Computed values

* a-Sc2O3, one triplet O2 molecule, site of lowest insertion energy in one supercell, nearest atom of the unperturbed glass 1.01 Å from its center, tightest contact O–Sc 2.21 Å, thermal motion neglected: r²SCAN+rVV10 (remark: a learned potential made the glass; bonds of the glass change; the search can miss sites where the gas takes an electron or reacts; the gas is partly an ion, which semilocal DFT favours; some of the gas's spin passes to the glass) molecular Bader charge -0.96 e, retained fraction of the free molecule's spin moment, m/m_free 0.41, separation of the bonded atoms in the molecule 1.351 Å, largest single-atom displacement of the glass network 1.58 Å, strain energy stored in the glass 2.93 eV
* a-Na2Si2O5, one H2 molecule, site of lowest insertion energy in one supercell, nearest atom of the unperturbed glass 2.83 Å from its center, tightest contact H–O 2.53 Å, thermal motion neglected: r²SCAN+rVV10 (remark: a learned potential made the glass) molecular Bader charge -0.01 e, separation of the bonded atoms in the molecule 0.751 Å, largest single-atom displacement of the glass network 0.03 Å, strain energy stored in the glass 0.00 eV
* BSG (Si30B8O72, B:Si = 4:15), one N2 molecule, at one cell's bottleneck, in a ring of 6 Si, 2 B and 8 O atoms, centred 1.99 Å from the nearest atom of the undisturbed glass, closest contact N to O 2.64 Å, at the transition state: r²SCAN+rVV10 (remark: the glass is a bond-switching model) molecular Bader charge -0.01 e, separation of the bonded atoms in the molecule 1.112 Å, largest single-atom displacement of the glass network 0.69 Å, strain energy stored in the glass 0.46 eV
* a-TiSi2O6, one HCl molecule, site of lowest insertion energy in one supercell, nearest atom of the unperturbed glass 2.96 Å from its center, tightest contact H–O 2.02 Å, thermal motion neglected: r²SCAN+rVV10 (remark: a learned potential made the glass; for the intact gas, which may also react with the glass) molecular Bader charge 0.00 e, separation of the bonded atoms in the molecule 1.289 Å, largest single-atom displacement of the glass network 0.07 Å, strain energy stored in the glass 0.02 eV